First-principles data

Crystal, Symmetry, Case, Method, Remark, Result
Rh, Fm-3m, As on Rh's site at the intrinsic stacking fault on (111), r²SCAN, -, "Bader charge of As at the site nearest the fault plane 0.12 e; distance between arsenic and its closest atom, for As on the site nearest the fault plane 2.677 Å; net atomic charge of As from Bader analysis, far from the fault 0.12 e; As nearest-neighbour distance far from the fault plane 2.687 Å; relaxation volume at a bulk-like site far from the fault plane 1.0 Å^3"
hydroxylated wurtzite ZnO(0001) surface with 5.6 OH per nm² in bridge sites, -, "surface Zn atom (bonded to 4 O; 1.3 Å below the adsorbate-free surface's top heavy atom; one of 2 alike) beside intact adsorbed EtOH, coverage 0.92 per nm²", r2SCAN ΔSCF on r2SCAN+rVV10 geometries, "the slab has an unscreened polarization field; the slab's own field lowers the top's lines by roughly 0.2 eV against the substrate's; at best metastable, as a reacted form is lower; a bond of the surface opens", "Zn 2p3/2 binding energy shift relative to the substrate peak 0.48 eV; Zn 2p3/2 CLS in the initial-state approximation, relative to the substrate peak 0.30 eV"
"amorphous multicomponent oxide with In, Ga and Zn cations in a mole ratio of 2:1:2", -, "In atom (bonded to 6 O at 2.01 to 2.48 Å), defect-free, quenched sample 4", HSE06 on r2SCAN geometries, "such values missed their lab check, which had only other elements; a learned potential made the glass", ¹¹⁵In nuclear quadrupole coupling constant (C_Q) -392 MHz
InGaZnO4, P2/m, "Tc on Ga's site, Ga and Zn ordered in rows, charge +3, spin 1/2, about Cs symmetry, nucleus: Ga with 5 O at 1.84 to 2.09 Å, 3.44 Å from the atom with the most spin, mean of 2 alike", PBEsol on HSE06 geometries, the isotropic part lacks core polarization, gallium-69 contact hyperfine constant 12.0 MHz; ⁶⁹Ga anisotropic hyperfine parameter b (A∥ = a + 2b) 0.64 MHz